First-principles data

When the gas-phase reaction WOI2 → WOI + I is calculated with ωB97M-V//PBE0-D3(BJ) (remark: not checked against measurements), the ΔH_rxn at 298 K is 309.4 kJ mol⁻¹.
We ran r2SCAN+rVV10 on wurtzite Al₀.₇₅Sc₀.₂₅N doped with 16.7% Ga on the cation sites ((0001) film at +2% biaxial strain, one quasi-random Al28Sc12Ga8N48 cell) (remark: this method missed its lab check) and found that its basal-plane high-frequency permittivity ε∞,11, 3 ∥ c is 5.03 and its ε∞ (E ∥ c) is 5.24.
When the reaction Si-C + H2 → Si-H + H-C of one molecule with one Si-C bond in amorphous hydrogenated silicon carbonitride (a-SiCN:H) containing 39 at.% hydrogen (Si₃₆N₂₂C₂₈H₅₄ model) (at one 1.92 Å bond picked as typical, with the attacked Si bonded to 2 N and 2 C, and the leaving C to 4 Si at angles of 98°, 106° and 108° to the bond) is calculated with r2SCAN+rVV10 (remark: the glass is a bond-switching model), the ΔZPE of the pre-reaction complex (vs. free molecule + bare glass) is 0.04 eV and the ZPE(products) − ZPE(free reactant molecule) − ZPE(empty glass) is 0.28 eV.
When HCl adsorbed on 4H-SiC(0001), with one H on each top Si atom (coverage 1.02 per nm², intact) is calculated with r2SCAN+rVV10, the substrate deformation energy E_def,sub is 0.00 eV, the E_def(adsorbate) is 0.00 eV, the interaction energy of the deformed adsorbate and surface is -0.11 eV, the nonlocal dispersion contribution to the adsorption energy is -0.08 eV, the adsorption-induced change in zero-point energy is 0.02 eV and the highest harmonic wavenumber of the adsorbate is 2875 cm-1.